Calculated properties

Hg$_2$Zn$_2$Se$_3$Te (R3m, #160), neutral missing zinc atom (site 1 of 2), 32 atoms per supercell, pure elements as reference | r²SCAN+D4 (remark: doubtful: it includes the strain energy of another functional's geometry) | E$_f$ 2.58 eV
TiNi2Si3 (I4/mmm), (101) surface, 11.0 Å film | hybrid DFT (HSE06) | calculated E$_{gap}$ 0.00 eV
rock-salt ZrC (Fm$\bar{3}$m, #225) | optB88-vdW | density of electronic states g(E) within roughly 0.4 eV on either side of the Fermi level 0.165 states/eV per atom
CrIr3 (P63/mmc), neutral Cr vacancy, 24-atom cell, Ir-rich | r²SCAN+rVV10 (remark: doubtful: it includes the strain energy of another functional's geometry) | E$_f$ 2.21 eV